First-principles data

RPBE against the same mixture run on LiPdH (No. 123), compare: mixture finished: RPBE formation energy with respect to the mixture of competing phases = -11 meV per atom
RPBE against the same mixture run on LiPdF2 (R-3m), compare: mixture finished: RPBE formation energy with respect to the mixture of competing phases = -6 meV per atom
RPBE against the same mixture run on Ti₂AlB₂ (No. 187), compare: mixture finished: RPBE formation energy with respect to the mixture of competing phases = 4 meV per atom
RPBE against the same mixture run on NbMoSeS2 (P21/m), compare: mixture finished: RPBE formation energy with respect to the mixture of competing phases = 79 meV per atom